First-principles data

In2Al5N4As3 (Cm) by HSE -> V/N 16.0 Å³ per atom